Q: What does r²SCAN with spin–orbit coupling give for Zr3Cu4Si6 in I4/mmm (r2SCAN structure)?
A: The mean Fermi velocity is 6.16 ×10⁵ m/s.

Q: What does r²SCAN+rVV10 give for one Mo adatom on freestanding monolayer h-BN with a ring vacancy of six atoms whose 6 edge atoms each bear one H (TS for passing through the sheet) (remark: the top is a crossing of two electronic states)?
A: The shortest Mo-N distance is 2.36 Å and the deformation energy of the sheet is 4.98 eV.

Task: estimate the r2SCAN meta-GGA result for an unsupported (001) film with a thickness of 2.28 nm, made of TaP in I4$_1$md (asymmetric slab of 16 atomic layers, Ta-terminated top surface, T = 300 K, transport along the higher-conductance in-plane <100> direction, projected onto atomic spheres) (remark: magnetic here, unlike the bulk, perhaps spuriously; functionals differ widely on its moments).
Answer: share of the ballistic conductance (layer 7 from the top, Ta) 4.9 %, share of the ballistic conductance (layer 8 from the top, P) 0.5 %, share of the ballistic conductance (layer 9 from the top, Ta) 4.9 %, share of the ballistic conductance (layer 10 from the top, P) 0.6 %, share of the ballistic conductance (layer 11 from the top, Ta) 5.1 % and share of the ballistic conductance (layer 12 from the top, P) 1.4 %

Task: estimate the ωB97M-V//ωB97X-D3(BJ) result for the product complex of the gas-phase reaction MoH2Cp2 + Si(NH2)4 → MoH(NH2)Cp2 + SiH(NH2)3 (singlet; second reactant: a molecular model of an amino group; surface modeled: silicon nitride) (remark: not checked against measurements).
Answer: enthalpy at 298 K relative to the separated reactants 112.7 kJ/mol

Task: estimate the ωB97X-D3(BJ) result for the gas-phase abstraction Cu(acac)2 + OH → Cu(CH3C(O)CHC(CH2)O)(acac) + H2O (acac: acetylacetonate).
Answer: reaction entropy at 298 K and 1 bar 16.8 J/(mol K) and zero-point contribution to the reaction enthalpy -1.3 kJ/mol

Q: What does r2SCAN meta-GGA give for an O atom (bonded to 2 In and 2 Ga; 2.78 Å from the defect) at an O vacancy (charge +2; the missing O was bonded to 2 In and 2 Ga; nearest metals In at 2.1 Å, Ga at 2.4 Å, Ga at 2.5 Å, In at 2.5 Å and Ga at 3.6 Å) in a-In-Ga-O (cation ratio In:Ga = 1:2) (remark: not checked against measurements; a learned potential made the glass; without the cell's charged background, about 0.2 eV higher per unit of positive charge; with the core hole its sign may differ)?
A: The initial-state O 1s binding-energy shift (relative to its element's mean in the defect-free film) is 0.07 eV and the initial-state O 1s binding-energy shift (relative to the same atom without the defect) is 0.23 eV.

Task: estimate the RPBE//rev-vdW-DF2 result for the elementary step CH$_3$OH* → CH$_3$* + OH* on IrAl(110) with mixed Al/Ir termination (remark: not checked against measurements).
Answer: reaction energy (each species adsorbed separately) -0.31 eV

Q: What does B2GP-PLYP-D3(BJ)//ωB97X-D3(BJ) give for the gas-phase ion-pair formation e⁻ + Rh(acac) → Rh⁺ + acac⁻ + e⁻ (acac: acetylacetonato) (remark: not checked against measurements; a ground state's spin is unsure; an atom's spin-orbit lowering may be too small)?
A: The thermochemical threshold energy at 0 K is 7.91 eV.

Task: estimate the HSE06 on r²SCAN geometries result for an O atom (bonded to 2 Ga and 1 Zn at 1.86 to 1.96 Å) in non-crystalline InGaZnO$_4$ formed by cooling at 270 kelvin per picosecond (melt-quench model no. 1, without defects) (remark: such values missed their lab check; a learned potential made the glass).
Answer: quadrupole coupling C_Q of ¹⁷O 5.58 MHz

Q: What does r2SCAN meta-GGA give for interstitial Sn in amorphous TaC (seeded in the largest open-volume sites and relaxed, site-averaged) (remark: a learned potential made the glass)?
A: The Bader charge of Sn (at rest) is 0.17 e, the Bader volume of Sn (at rest) is 19.7 Å³, the magnetic moment of Sn (at rest) is 0.0 μB and the distance from Sn to its nearest atom (at rest) is 2.38 Å.

Q: What does r²SCAN+rVV10 give for a surface O atom (bonded to H and Al, and to Al of the adsorbate; level with the adsorbate-free surface's top heavy atom) beside intact adsorbed Al(NMe2)3 on amorphous Al2O3 with 7.2 OH per nm² (coverage 0.90 per nm²) (remark: one small patch, and a learned potential made the glass; the surface is metastable, as it has a lower form; at best metastable, as a reacted form is lower; a bond of the surface opens)?
A: The bond length O-H is 0.96 Å, the bond length O-Al is 1.83 Å and the bond length O-Al (to the adsorbate) is 1.87 Å.

Task: estimate the optB88-vdW//r²SCAN+rVV10 result for a full inhibitor layer of bis(dimethylamino)dimethylsilane (bound by SiMe2(NMe2)2 + H* → SiC4H12N* + C2H7N) on TiN(111) with θ(O) = 1 at the next N sites and θ(H) = 1/3 on top of the O (inhibitor coverage 1.8 nm⁻² (molecules), 1.62 nm² cell) (remark: r2SCAN+rVV10 missed its lab check on layers' densities and losses; sensitive to the site; some protons have moved; this layer may not form).
Answer: mean reaction energy per molecule -1.35 eV and reaction energy of putting back the most weakly held molecule -0.76 eV

Task: estimate the r2SCAN meta-GGA result for the Σ5 (430)/(100)[001] asymmetric tilt grain boundary in bcc W (remark: not checked against measurements).
Answer: work of separation to the crystal's plain, relaxed faces 5.36 J/m² and work of cleaving the perfect crystal on the boundary's planes 8.19 J/m²

Task: estimate the HSE06 ΔSCF on r²SCAN geometries result for an O atom (neighbours Ga at 1.85 Å (which has 4 O), Ga at 1.90 Å (4 O), Zn at 2.19 Å (5 O), Ga at 2.26 Å (5 O); 3.11 Å from the defect) at an O vacancy holding one H (charge -1; as H on metal; the missing O was bonded to 1 Ga and 3 Zn; nearest metals Ga at 1.6 Å, Zn at 1.6 Å, Ga at 2.0 Å, Ga at 3.2 Å and Ga at 3.3 Å) in amorphous In-Ga-Zn-O (In:Ga:Zn = 1:3:2) (remark: not checked against measurements; a learned potential made the glass; it may ionize in a larger cell; metals trap two of the electrons, and in HSE06 such forms are almost never as stable as charge +1; without the cell's charged background, about 0.2 eV higher per unit of positive charge).
Answer: core-level O 1s binding-energy shift (relative to its element's mean in the defect-free film) -0.05 eV

Q: What does RPBE on r²SCAN geometries give for Cu diffusing by the vacancy mechanism in TiAlN$_2$ in I4$_1$/amd (atomically ordered alloy, impurity substituting for nitrogen and paired with a vacant nitrogen site) (remark: not checked against measurements)?
A: The solute-vacancy binding energy (positive if they attract) is 0.82 eV.

Q: What does DFT-LDA give for perovskite-structured SrHfO$_3$ ((111) film at 0% biaxial strain, space group Pnma, pseudocubic axes a ≤ b ≤ c, single domain at 0 K and fixed strain) (remark: not checked against measurements)?
A: The mean static permittivity is 28.2, the static permittivity normal to the film is 29.1, the static permittivity along a is 29.4, the static permittivity along b is 27.6 and the static permittivity along c is 27.6.